First-principles data

r²SCAN+rVV10 gives amorphous Hf42Te58 oxide (remark: a learned potential made the glass) an electronic dielectric constant of 4.22 and a static dielectric constant ε_0 of 17.4.
r²SCAN+rVV10 predicts that a-Hf–La–Al–O (17.5 at.% Hf, 10.6 at.% La, 8.4 at.% Al and 63.5 at.% O) (remark: a learned potential made the glass) has an electronic dielectric constant of 3.97 and a static dielectric constant ε_0 of 19.2.
r²SCAN+rVV10 predicts that a-Hf–Nb–La–Ba–O (16.5 at.% Hf, 7.6 at.% Nb, 6.9 at.% La, 3.4 at.% Ba and 65.6 at.% O) (remark: a learned potential made the glass) has an electronic dielectric constant of 4.13 and a static dielectric constant ε_0 of 20.3.
r²SCAN+rVV10 predicts that a-In–Sn–Ga–O (22.4 at.% In, 13.1 at.% Sn, 1.9 at.% Ga and 62.6 at.% O) (remark: a learned potential made the glass) has an electronic dielectric constant of 4.33 and a static dielectric constant ε_0 of 15.5.
r²SCAN+rVV10 gives a-Sn–Zn–O (24.5 at.% Sn, 13.2 at.% Zn and 62.3 at.% O) (remark: a learned potential made the glass) an electronic dielectric constant of 4.29 and a static dielectric constant ε_0 of 15.2.
r²SCAN+rVV10 gives a-Si–B–Al–O (27 at.% Si, 4.2 at.% B, 3.5 at.% Al and 65.4 at.% O) (remark: a learned potential made the glass; the cells have voids) an electronic dielectric constant of 2.18 and a static dielectric constant ε_0 of 3.97.
r²SCAN+rVV10 predicts that amorphous Hf80Ta15Zr5 oxide (remark: a learned potential made the glass) has an electronic dielectric constant of 4.47 and a static dielectric constant ε_0 of 20.8.
r²SCAN+rVV10 predicts that a-GeSiTe (atomic ratio Ge:Si:Te = 18:12:70) (remark: a learned potential made the glass) has an electronic dielectric constant of 13.6 and a static dielectric constant ε_0 of 25.4.
r²SCAN+rVV10 predicts that a-Ga–Zr–O (32.1 at.% Ga, 6.6 at.% Zr and 61.3 at.% O) (remark: a learned potential made the glass) has an electronic dielectric constant of 3.75 and a static dielectric constant ε_0 of 14.4.
r²SCAN+rVV10 predicts that a-Si–Al–P–O (13.3 at.% Si, 10 at.% Al, 10 at.% P and 66.7 at.% O) (remark: a learned potential made the glass) has an electronic dielectric constant of 2.29 and a static dielectric constant ε_0 of 4.53.
r²SCAN+rVV10 gives a-SiTe (atomic ratio Si:Te = 49:51) (remark: a learned potential made the glass) an electronic dielectric constant of 9.96 and a static dielectric constant ε_0 of 13.0.
r²SCAN+rVV10 gives amorphous Al57Si36P7 oxide (remark: a learned potential made the glass) an electronic dielectric constant of 2.42 and a static dielectric constant ε_0 of 5.54.
r²SCAN+rVV10 gives a-InSiTe (atomic ratio In:Si:Te = 12:35:53) (remark: a learned potential made the glass) an electronic dielectric constant of 9.73 and a static dielectric constant ε_0 of 14.0.
r²SCAN+rVV10 predicts that a-GeAsSe (atomic ratio Ge:As:Se = 32:13:55) (remark: a learned potential made the glass) has an electronic dielectric constant of 8.33 and a static dielectric constant ε_0 of 11.9.
r²SCAN+rVV10 gives amorphous Ge23Se77 (remark: a learned potential made the glass) an electronic dielectric constant of 6.69 and a static dielectric constant ε_0 of 8.75.
r²SCAN+rVV10 predicts that a-Hf–Al–Zr–O–N (28.2 at.% Hf, 5.5 at.% Al, 2.9 at.% Zr, 49.5 at.% O and 14 at.% N) (remark: a learned potential made the glass) has an electronic dielectric constant of 4.91 and a static dielectric constant ε_0 of 21.7.